tetragonal intermetallic ZrPdIn5 (P4/mmm, #123)
functional: PET-MAD-S 1.6 (machine-learned potential)
bulk elastic modulus: 70 GPa

orthorhombic intermetallic MoPtNi2 (Pmm2, #25)
functional: revTPSS
E_f: -0.08 eV per atom

ZrNi2P2 (P-3m1)
functional: PBEsol+DMFT
largest paramagnetic-state d-shell local moment at long times: 0.088 μB
largest equal-time local magnetic moment of any d shell: 1.006 μB
mass enhancement m*/m: 1.224

Pd5Zn (Cmmm)
functional: r2SCAN meta-GGA
lowest zone-centre optic mode frequency (negative when imaginary): 114.9 cm^-1

orthorhombic intermetallic LaCu4Ga (Cmmm, #65)
functional: vdW-DF2
remark: doubtful: it includes the strain energy of another functional's geometry
E_f: -0.18 eV per atom

tetragonal intermetallic La5Au (P4/mmm, #123)
functional: GGA-PBEsol
electronic density of states near the Fermi level (within about 0.4 eV): 1.346 states/eV per atom

tetragonal intermetallic Ti4NbCo (P4/mmm, #123), [001], [100] shear strain component = +6.75%
functional: HSE06 hybrid DFT
electronic density of states near the Fermi level (within about 0.2 eV): 0.766 states/eV per atom
spin polarisation near the Fermi level: -5.25 %
largest atomic spin magnetic moment: 1.682 μB
total energy per atom referenced to zero strain: 16.62 meV/atom
tangential stress: 4.543 GPa

PtPdCu6 (P4/mmm), on the lattice of PtNiCu6
functional: r²SCAN+rVV10
electronic density of states near the Fermi level (within about 0.2 eV): 0.380 states/eV per atom